{"compound": "Fe5C2", "space_group": "C2/c", "system": "(001) surface, 9.7 Å film", "method": "DFT-HSE06", "computed band-gap energy [eV]": 0.00}
{"compound": "PtAuAg2", "space_group": "P-6m2", "system": "(11-20) surface, 5.6 Å film", "method": "DFT-PBEsol", "work function [eV]": 4.71}
{"compound": "CoPTe", "space_group": "Pca21", "system": "(100) facet, 8.7 Å thick layer", "method": "DFT-r2SCAN", "mean nearest-neighbour (NN) spacing [Å]": 2.282, "vertical distance between the film's topmost and bottommost nuclei [Å]": 7.408, "min. internuclear distance [Å]": 2.124}
{"compound": "NiSiP2", "space_group": "P-4m2", "method": "DFT-r2SCAN", "electronic density of states near the Fermi level (within about 0.4 eV) [states/eV per atom]": 0.400}